Crystal, Space group, Theory, Result, measured
monoclinic Te₂Br, No. 12, r2SCAN+rVV10, formation energy -0.2 eV per atom, "Te2Br (phase not stated): formation enthalpy -48.22 kJ/mol (298.15 K, e.m.f.)"
monoclinic BiNbO₄, No. 5, SCAN, density 5.00 g/cm³, BiNbO4 (phase not stated): density 7.297 g/cm³ (from XRD lattice parameters)
triclinic CoIr₂S₅, No. 2, r2SCAN+rVV10, formation energy -0.5 eV per atom, -
trigonal InAlSn₃N₄, No. 156, r2SCAN+rVV10, formation energy -0.3 eV per atom, -
TiGe2N4, Fd-3m, r²SCAN, net magnetic moment 0.0 μB per atom, -
tetragonal PtTiF₄, No. 129, r2SCAN+U, formation energy -2.6 eV per atom, -
orthorhombic FeB(010) surface, No. 63, r²SCAN, surface energy 2.4 J/m², -
trigonal LiCaFeN₂, No. 156, r2SCANh, volume 11 Å³ per atom, -